compound  symmetry  case  functional  remark  magnetic moment per atom [μB per atom]
Mn-Co-Ga compound MnCo$_{3}$Ga$_{2}$  P-3m1  +2.4% [1-100] uniaxial strain, lateral dimensions fixed  DFT-r2SCAN  -  0.82
K$_{2}$Cu$_{2}$CrTe$_{4}$ (potassium copper chromium telluride)  C2/m  -  DFT-r2SCAN  -  0.32
FePb$_{2}$SbO$_{6}$  Fm-3m  -  DFT-r2SCAN  not the ground state  0.50
MnMoP$_{2}$ (manganese molybdenum phosphide)  P6$_{3}$/mmc  -  WC  -  0.35
MnPt$_{2}$Sb (manganese platinum antimonide)  I4/mmm  -  DFT-PBEsol  -  0.98
Sc2CoGa  P4/mmm  -  DFT-PBEsol  -  0.14
Cr4Al11  P-1  +1.2% uniaxial strain along [100]  TM  -  0.32
Mn-Co-Fe-Ni compound Mn$_{3}$CoFe$_{6}$Ni$_{6}$  I4mm  +1.5% uniaxial deformation along [001]  DFT-HSE06  -  2.21
NiFe2Se4  C2/m  -0.75% biaxial strain in the (001) plane  DFT-PBEsol  -  0.18
cerium bromide (CeBr$_{3}$)  Cmcm  -  rev-vdW-DF2  -  0.25
tetragonal CoLa$_{2}$O$_{4}$  I4/mmm  -  MS1  doubtful: the run may have ended in a false, metastable or unconverged electronic or spin state  0.14
Ti-Co compound TiCo  Pm-3m  -3.6% [111] uniaxial strain, lateral dimensions fixed  LDA (VWN)  doubtful  0.00